Simulation summary

* HoFe3BC [P63/mmc]: GGA-PBEsol density 9.599 g/cm³, mean distance to the nearest neighbour 2.168 Å, lattice constant a 4.977 Å, lattice constant c 5.730 Å, mean distance from B to its 6 nearest neighbours 2.029 Å, mean distance from C to its 6 nearest neighbours 2.029 Å
* hexagonal Zr6RuInSi [P-6]: r²SCAN density 6.997 g/cm³, mean distance to the nearest neighbour 2.757 Å, lattice constant a 7.861 Å, lattice constant c 3.509 Å, mean distance from Si to its 9 nearest neighbours 2.856 Å, mean distance from In to its 9 nearest neighbours 3.086 Å
* In6Se3S5 [Cm]: r²SCAN density 5.082 g/cm³, mean distance to the nearest neighbour 2.623 Å, lattice constant a 13.53 Å, lattice constant b 8.079 Å, lattice constant c 7.883 Å, β of the conventional cell 124.6 °
* Zr3Ni4Si2Ge2 [Cm]: r²SCAN density 7.357 g/cm³, mean distance to the nearest neighbour 2.459 Å, lattice constant a 14.33 Å, lattice constant b 3.885 Å, lattice constant c 6.438 Å, β of the conventional cell 116.6 °
* tetragonal LaTa2SiGeC [P4mm]: r²SCAN density 9.497 g/cm³, mean distance to the nearest neighbour 2.372 Å, mean distance from Si to its 5 nearest neighbours 2.632 Å, mean distance from Ge to its 5 nearest neighbours 2.706 Å
* BiSb3S2Se2Te2 [Pm]: HSE06+D3 density 6.102 g/cm³, mean distance to the nearest neighbour 2.784 Å, lattice constant a 7.058 Å, lattice constant b 4.081 Å, lattice constant c 10.14 Å, β of the conventional cell 101.6 °
* orthorhombic TiW5PtAl [Pmm2]: r²SCAN density 15.87 g/cm³, mean distance to the nearest neighbour 2.547 Å, lattice constant a 5.001 Å, lattice constant b 5.018 Å, lattice constant c 4.959 Å, mean distance from W to its 14 nearest neighbours 2.901 Å
* Ti8MnFe5Pd2 [I4/mmm]: GGA-PBEsol density 7.327 g/cm³, mean distance to the nearest neighbour 2.554 Å, lattice constant a 5.912 Å, lattice constant c 12.06 Å, mean distance from Mn to its 8 nearest neighbours 2.532 Å, mean distance from Fe to its 8 nearest neighbours 2.571 Å
* monoclinic Pb3SnTe3S [Cm]: r²SCAN density 7.332 g/cm³, mean distance to the nearest neighbour 3.002 Å, lattice constant a 29.51 Å, lattice constant b 4.496 Å, lattice constant c 7.914 Å, β of the conventional cell 94.73 °
* orthorhombic BaSr3PBr5 [Imm2]: HSE density 3.865 g/cm³, mean distance to the nearest neighbour 3.101 Å, lattice constant a 4.613 Å, lattice constant b 8.517 Å, lattice constant c 18.17 Å, mean distance from Sr to its 6 nearest neighbours 3.138 Å
* Co2NbGe2 [I4/mmm]: r²SCAN density 8.637 g/cm³, mean distance to the nearest neighbour 2.387 Å, mean distance from Nb to its 16 nearest neighbours 2.996 Å
* orthorhombic Mn4BrClI10 [Imm2]: r²SCAN+rVV10 density 4.984 g/cm³, mean distance to the nearest neighbour 2.667 Å, lattice constant a 11.98 Å, lattice constant b 13.18 Å, lattice constant c 6.768 Å, mean distance from Cl to its 2 nearest neighbours 2.418 Å
* tetragonal B4Si4Ge4AsP3 [P-4]: r²SCAN density 3.929 g/cm³, mean distance to the nearest neighbour 2.119 Å, lattice constant a 5.076 Å, lattice constant c 10.07 Å, mean distance from As to its 4 nearest neighbours 2.373 Å, mean distance from P to its 4 nearest neighbours 2.347 Å
* tetragonal RuCu4Ni4 [I4/mmm]: r²SCAN density 9.564 g/cm³, mean distance to the nearest neighbour 2.467 Å, lattice constant a 7.497 Å, lattice constant c 3.645 Å, mean distance from Ni to its 12 nearest neighbours 2.515 Å, mean distance from Cu to its 12 nearest neighbours 2.530 Å
* IrNiRu2Cu2 [C2/m]: GGA-PBEsol density 12.84 g/cm³, mean distance to the nearest neighbour 2.568 Å, lattice constant a 9.103 Å, lattice constant b 5.178 Å, lattice constant c 6.368 Å, β of the conventional cell 90.56 °
* monoclinic Ag8InGa2 [Cm]: r²SCAN density 9.653 g/cm³, mean distance to the nearest neighbour 2.860 Å, lattice constant a 9.285 Å, lattice constant b 4.039 Å, lattice constant c 10.66 Å, β of the conventional cell 106.0 °
* monoclinic VH4O2ICl [Cm]: GGA-PBEsol (remark: not the ground state) density 3.197 g/cm³, mean distance to the nearest neighbour 1.429 Å, lattice constant a 7.556 Å, lattice constant b 9.106 Å, lattice constant c 3.822 Å, β of the conventional cell 100.0 °
* monoclinic molybdenum tetrachloride [C2/m]: r²SCAN+rVV10 density 3.450 g/cm³, mean distance to the nearest neighbour 2.344 Å, lattice constant a 11.66 Å, lattice constant b 6.463 Å, lattice constant c 8.113 Å, β of the conventional cell 131.5 ° [experimental value: MoCl4 (phase not stated): density = 3.192 g/cm³]
* orthorhombic Y8ON5 [Cmmm]: r²SCAN density 5.618 g/cm³, mean distance to the nearest neighbour 2.401 Å, lattice constant a 6.939 Å, lattice constant b 9.786 Å, lattice constant c 6.941 Å, mean distance from N to its 6 nearest neighbours 2.442 Å
* monoclinic Co6Al5Ga3 [Pm]: r²SCAN density 6.536 g/cm³, mean distance to the nearest neighbour 2.404 Å, lattice constant a 6.807 Å, lattice constant b 3.997 Å, lattice constant c 6.926 Å, β of the conventional cell 109.9 °
* trigonal BaSr2Fe3O9 [P-3m1]: r²SCAN density 5.971 g/cm³, mean distance to the nearest neighbour 2.087 Å, lattice constant a 5.472 Å, lattice constant c 6.693 Å, mean distance from Ba to its 12 nearest neighbours 2.753 Å, mean distance from Sr to its 12 nearest neighbours 2.726 Å
* monoclinic K2Na2ZnCd3Bi2Sb2 [Cm]: r²SCAN density 5.396 g/cm³, mean distance to the nearest neighbour 3.004 Å, lattice constant a 20.02 Å, lattice constant b 4.771 Å, lattice constant c 8.352 Å, β of the conventional cell 113.5 °
* monoclinic Zn2SnSiP4 [C2]: HSE density 4.002 g/cm³, mean distance to the nearest neighbour 2.322 Å, mean distance from Sn to its 4 nearest neighbours 2.498 Å, mean distance from Si to its 4 nearest neighbours 2.259 Å
* triclinic MoWP2O8F2 [P-1]: GGA-PBEsol density 4.485 g/cm³, mean distance to the nearest neighbour 1.660 Å, mean distance from W to its 6 nearest neighbours 1.963 Å, mean distance from Mo to its 6 nearest neighbours 2.024 Å